compound & space group & system & functional & remark & result \\
\hline
MgSb(AsF$_3$)(BF$_4$)$_2$F$_3$ & R3 & - & rev-vdW-DF2 & - & total magnetic moment per atom 0.00 μB per atom \\
CaDy$_2$Ta$_2$WN$_6$(011) surface & Pnma & - & DFT-r2SCAN & - & surface energy γ 1.58 J m⁻² \\
Ca$_6$FeN$_5$ & C2 & - & DFT-r2SCAN & without scattering by spins & κ$_{lat}$ along the a axis at room temperature from the phonon Boltzmann equation in r2SCAN 2.45 W/m-K; lattice thermal cond. κ$_{latt}$ ∥ b (T = 300 K, r2SCAN, Boltzmann eq.) 2.81 W/m-K; phonon thermal conductivity along the c axis at room temperature from r2SCAN Boltzmann transport calculations 2.79 W/m-K; isotropic average of the lattice thermal conductivity tensor at room temperature without isotopic disorder (phonon Boltzmann equation, r2SCAN meta-GGA) 2.62 W/m-K; largest principal value of the r2SCAN BTE lattice thermal conductivity tensor at room temperature 3.10 W/m-K \\
MnPo$_7$O$_{16}$ & C2 & - & DFT-r2SCAN & - & G 48 GPa; Young's modulus E 112 GPa \\
CuTaO$_3$ & C2/m & - & r2SCAN+U with the gap of HSE06, with independent particles & - & film k at 193 nm 1.23; n$_{film}$(193 nm) 2.53 \\
(NO)(CO$_2$)(BF$_4$) & Cm & - & DFT-HSE06 & - & calculated smallest valence-to-conduction band separation at the same k-point 4.50 eV \\
CaRuIr & Imma & (001) surface & DFT-r2SCAN & - & surface energy γ 1.70 J m⁻² \\
Tl$_2$CuCdScTe$_4$ & P3m1 & temperature: 600, bands: hse06, carriers: holes, doping: 19 & r2SCAN's bands fitted to HSE06's (with spin-orbit coupling) & - & E$_g$ used (HSE06+SOC) 0.65 eV \\
ordered Cu$_2$MgHf$_{0.5}$Ti$_{0.5}$O$_4$ & C2/c & - & DFT-r2SCAN & - & mass per unit volume 5.72 g/cm^3; signed distance to the hull of all other phases (positive above) 41 meV atom⁻¹; E$_{coh}$ 5.55 eV/atom \\
EuDy2Ta2WN6 & Cmcm & - & DFT-r2SCAN & - & volume per atom 12.1 Å³ per atom \\
TiTaVC$_3$ & P3m1 & - & DFT-r2SCAN & - & volume per atom 10.1 Å³ per atom \\
GaTiSbO6 & P42nm & - & r2SCAN+U, at 300 K with vibrations & - & atomic volume at room temperature with phonon contributions (r2SCAN+U) 10.77 Å³ per atom \\